lithium indium double molybdate (space group C2/c, monoclinic), at 300 K by r²SCAN => lattice thermal conductivity along the a axis within a single 100 nm grain 2.8 W/m·K, phonon thermal conductivity in the b direction inside one 100 nm grain 2.5 W/m·K, κL ∥ c (within one 100 nm grain) 3.7 W/m·K
Cs2PbO2 (space group P-1, triclinic), at 300 K by r2SCAN+rVV10 => lattice thermal conductivity along the a axis within a single 100 nm grain 0.78 W/m·K, phonon thermal conductivity in the b direction inside one 100 nm grain 0.57 W/m·K, κL ∥ c (within one 100 nm grain) 0.53 W/m·K
ilmenite-type zinc metasilicate (space group R-3, rhombohedral), at 300 K by r²SCAN => lattice thermal conductivity along the a axis within a single 100 nm grain 9.5 W/m·K, phonon thermal conductivity in the b direction inside one 100 nm grain 9.5 W/m·K, κL ∥ c (within one 100 nm grain) 5.4 W/m·K
AsP (space group R-3m, rhombohedral), at 300 K by r2SCAN+rVV10 (remark: metallic, and in good metals electrons carry most of the heat; the lattice part leaves out scattering by electrons, so may be too high) => lattice thermal conductivity along the a axis within a single 100 nm grain 19 W/m·K, phonon thermal conductivity in the b direction inside one 100 nm grain 19 W/m·K, κL ∥ c (within one 100 nm grain) 0.67 W/m·K
CaIr2P2 (space group P3221, trigonal), at 300 K by r²SCAN => lattice thermal conductivity along the a axis within a single 100 nm grain 2.3 W/m·K, phonon thermal conductivity in the b direction inside one 100 nm grain 2.3 W/m·K, κL ∥ c (within one 100 nm grain) 4.2 W/m·K
HoSI (space group Pmmn, orthorhombic), at 600 K by r2SCAN+rVV10 => lattice thermal conductivity along the a axis within a single 100 nm grain 1.3 W/m·K, phonon thermal conductivity in the b direction inside one 100 nm grain 1.3 W/m·K, κL ∥ c (within one 100 nm grain) 0.19 W/m·K
BaCeN2 (space group P63/mmc, hexagonal), at 300 K by r²SCAN => lattice thermal conductivity along the a axis within a single 100 nm grain 2.5 W/m·K, phonon thermal conductivity in the b direction inside one 100 nm grain 2.5 W/m·K, κL ∥ c (within one 100 nm grain) 2.4 W/m·K
sodium uranate(V) (space group Pnma, orthorhombic), at 300 K by r2SCAN+U => lattice thermal conductivity along the a axis within a single 100 nm grain 3.0 W/m·K, phonon thermal conductivity in the b direction inside one 100 nm grain 3.2 W/m·K, κL ∥ c (within one 100 nm grain) 3.0 W/m·K
BaTm2ZnO5 (space group Pnma, orthorhombic), at 600 K by r²SCAN => lattice thermal conductivity along the a axis within a single 100 nm grain 2.0 W/m·K, phonon thermal conductivity in the b direction inside one 100 nm grain 2.5 W/m·K, κL ∥ c (within one 100 nm grain) 1.8 W/m·K
WMo3Te2S6 (space group P-6m2, hexagonal), at 600 K by r2SCAN+rVV10 (remark: metallic, and in good metals electrons carry most of the heat; the lattice part leaves out scattering by electrons, so may be too high) => lattice thermal conductivity along the a axis within a single 100 nm grain 21 W/m·K, phonon thermal conductivity in the b direction inside one 100 nm grain 21 W/m·K, κL ∥ c (within one 100 nm grain) 0.23 W/m·K
ordered In0.25Ga0.75Se (space group P63mc, hexagonal), at 300 K by r2SCAN+rVV10 => lattice thermal conductivity along the a axis within a single 100 nm grain 8.9 W/m·K, phonon thermal conductivity in the b direction inside one 100 nm grain 8.9 W/m·K, κL ∥ c (within one 100 nm grain) 0.31 W/m·K
cobalt(II) metaphosphate (space group C2/c, monoclinic), at 300 K by r2SCAN+U => lattice thermal conductivity along the a axis within a single 100 nm grain 2.7 W/m·K, phonon thermal conductivity in the b direction inside one 100 nm grain 2.6 W/m·K, κL ∥ c (within one 100 nm grain) 7.7 W/m·K
AgCrTe2 (space group R3m, rhombohedral), at 300 K by r2SCAN+rVV10 => lattice thermal conductivity along the a axis within a single 100 nm grain 0.82 W/m·K, phonon thermal conductivity in the b direction inside one 100 nm grain 0.82 W/m·K, κL ∥ c (within one 100 nm grain) 0.58 W/m·K
CaMn2As2 (space group P-3m1, trigonal), at 600 K by r²SCAN => lattice thermal conductivity along the a axis within a single 100 nm grain 2.8 W/m·K, phonon thermal conductivity in the b direction inside one 100 nm grain 2.8 W/m·K, κL ∥ c (within one 100 nm grain) 1.9 W/m·K
CuCrHfS4 (space group Cm, monoclinic), at 600 K by r²SCAN => lattice thermal conductivity along the a axis within a single 100 nm grain 0.80 W/m·K, phonon thermal conductivity in the b direction inside one 100 nm grain 2.1 W/m·K, κL ∥ c (within one 100 nm grain) 1.3 W/m·K
SrCo3(PO4)3 (space group Imma, orthorhombic), at 600 K by r2SCAN+U => lattice thermal conductivity along the a axis within a single 100 nm grain 1.9 W/m·K, phonon thermal conductivity in the b direction inside one 100 nm grain 1.6 W/m·K, κL ∥ c (within one 100 nm grain) 2.2 W/m·K
MgCrBO4 (space group Pnma, orthorhombic), at 300 K by r2SCAN+U => lattice thermal conductivity along the a axis within a single 100 nm grain 6.5 W/m·K, phonon thermal conductivity in the b direction inside one 100 nm grain 16 W/m·K, κL ∥ c (within one 100 nm grain) 16 W/m·K
La2MgO2Se2 (space group P-4m2, tetragonal), at 300 K by r²SCAN => lattice thermal conductivity along the a axis within a single 100 nm grain 6.8 W/m·K, phonon thermal conductivity in the b direction inside one 100 nm grain 6.8 W/m·K, κL ∥ c (within one 100 nm grain) 1.4 W/m·K
Mg2CdZnSe4 (space group I-42m, tetragonal), at 300 K by r2SCAN+rVV10 => lattice thermal conductivity along the a axis within a single 100 nm grain 3.8 W/m·K, phonon thermal conductivity in the b direction inside one 100 nm grain 3.8 W/m·K, κL ∥ c (within one 100 nm grain) 2.9 W/m·K
ZnS (space group P3m1), at 600 K by r²SCAN => lattice thermal conductivity along the a axis within a single 100 nm grain 6.2 W/m·K, phonon thermal conductivity in the b direction inside one 100 nm grain 6.2 W/m·K, κL ∥ c (within one 100 nm grain) 5.3 W/m·K
ZnGeSe2 (space group P3m1, trigonal), at 300 K by r2SCAN+rVV10 => lattice thermal conductivity along the a axis within a single 100 nm grain 2.9 W/m·K, phonon thermal conductivity in the b direction inside one 100 nm grain 2.9 W/m·K, κL ∥ c (within one 100 nm grain) 1.5 W/m·K
KFeS2 (space group C2/c), at 300 K by r²SCAN => lattice thermal conductivity along the a axis within a single 100 nm grain 0.90 W/m·K, phonon thermal conductivity in the b direction inside one 100 nm grain 0.49 W/m·K, κL ∥ c (within one 100 nm grain) 2.8 W/m·K
MnGa2TeO8 (space group Cmmm, orthorhombic), at 600 K by r2SCAN+U => lattice thermal conductivity along the a axis within a single 100 nm grain 8.0 W/m·K, phonon thermal conductivity in the b direction inside one 100 nm grain 4.1 W/m·K, κL ∥ c (within one 100 nm grain) 9.4 W/m·K
BaMg5Si3 (space group Cmcm, orthorhombic), at 300 K by r²SCAN => lattice thermal conductivity along the a axis within a single 100 nm grain 1.9 W/m·K, phonon thermal conductivity in the b direction inside one 100 nm grain 1.2 W/m·K, κL ∥ c (within one 100 nm grain) 1.3 W/m·K